DFT results

CaAgCuSi2 (space group I-4m2), (100) surface, 6.2 Å film
functional: AM05
surface energy: 1.3 J/m2

Sb2 Zn1(001) surface (space group P4_32_12, no. 96), 10.5 Å thin film
functional: DFT-LDA
electron affinity: 3.8 eV

Eu1 K1 Na1 Nb1 O5 (space group P4/nmm, no. 129)
functional: HSEsol
largest spin moment on one atom: 6.004 μB

D0a Cu3Al, nickel at the copper position (site 2 of 2), 1 out of 24
functional: HSE06 hybrid DFT
substitution energy: -0.3 eV

Al1 Ni2 Ti1 (space group P6_3/mmc, no. 194), zinc at the aluminum position, 1 out of 8
functional: DFT-LDA
remark: doubtful: it includes the strain energy of another functional's geometry
substitution energy: 1.0 eV

Cd1 Mg3 S6 Zn2 (space group R3m, no. 160), neutral zinc monovacancy (site 2 of 2), cell size N_atoms = 48
functional: SCAN+rVV10
net spin moment of the cell: 1.974 μB
largest spin moment on one atom: 0.375 μB

Ba2 Cr1 F1 O3(100) surface (space group P4/nmm, no. 129), 3.9 Å thin film
functional: HSE06 hybrid DFT
net magnetic moment: 0.4 μB/atom

Nb1 O3 Sr1 (space group Pnma, no. 62)
functional: r2SCAN+D3(BJ)-ATM
density of states within about 0.4 eV of the Fermi level: 0.274 states/eV per atom

Sr2B2S5 (space group P1), neutral S interstitial, 36-atom cell, from the pure elements
functional: DFT (PBEsol)
formation energy: 0.1 eV

As5 Ga2 In4 P1 (space group Pmm2, no. 25), neutral arsenic monovacancy (site 4 of 5), cell size N_atoms = 24
functional: DFT-LDA
computed gap between filled and empty levels: 0.000 eV

Ga3 Ni4 Sn1 Sr2 (space group C222, no. 21), aluminum at the gallium position (4-fold site), 1 out of 9
functional: PET-OMAD-S (machine-learned potential)
substitution energy: 0.0 eV

YZn2Ga2 (space group P4/nmm), (100) surface, 8.1 Å film
functional: r2SCAN+SOC
work function: 4.2 eV

Cd2 Hg3 Se3 Te2 (space group Cm, no. 8), chlorine at the selenium position (site 3 of 3), 1 out of 9
functional: DFT (PBEsol)
remark: doubtful
substitution energy: -0.3 eV

Se4 Sn1 Zr1 (space group Cmc2_1, no. 36), 2D slab, 1 layer thick
functional: HSE06+D3(BJ)
ionization energy: 5.4 eV

Ag9 Al17 Cu9 In1 (space group R3m, no. 160)
functional: r2SCAN+rVV10
density of states within about 0.4 eV of the Fermi level: 0.280 states/eV per atom

Cr1 Ir2 Rh1 (space group P4/mmm, no. 123), neutral rhodium monovacancy, cell size N_atoms = 32
functional: AM05
remark: doubtful
net spin moment of the cell: 9.905 μB

Pd1 Sr4 Zn3 (space group Pmm2, no. 25), gallium at the zinc position (site 3 of 3), 1 out of 12
functional: r2SCAN meta-GGA
substitution energy: -0.5 eV

Ge3 Ru4 Ti1(100) surface (space group I4/mmm, no. 139), 6.4 Å thin film
functional: DFT (PBEsol)
surface energy: 1.8 J/m2

Mn1 Sn2 Y6(10-10) surface (space group P-62m, no. 189), 20.9 Å thin film
functional: r2SCAN meta-GGA
mean distance to the nearest neighbour: 3.100 Å
distance between the film's outermost nuclei: 19.68 Å
shortest distance between two atoms: 2.977 Å

Cu3Zn (space group I4/mmm), Ga substituting for Zn, 1 in 9
functional: HSE06 hybrid DFT
density of states within about 0.4 eV of the Fermi level: 0.223 states/eV per atom

Co1 Ge4 Pt2(110) surface (space group C2/m, no. 12), 9.5 Å thin film
functional: DFT (PBEsol)
density of states within about 0.2 eV of the Fermi level: 0.393 states/eV per atom

Al2 C2 Ta1 Ti3(11-20) surface (space group P3m1, no. 156), 6.1 Å thin film
functional: DFT (PBEsol)
work function: 3.4 eV

Sn1 Ti2 (space group P6_3/mmc, no. 194)
functional: LAK
density of states within about 0.4 eV of the Fermi level: 0.772 states/eV per atom

Cr1 H6 Sc2(111) surface (space group Fm-3m, no. 225), 3.7 Å thin film
functional: r2SCAN meta-GGA
ionization energy: 3.1 eV